First-principles data

r²SCAN+rVV10 predicts that BeZnAsI (Cc) has a volume per atom of 23.6 Å3/atom.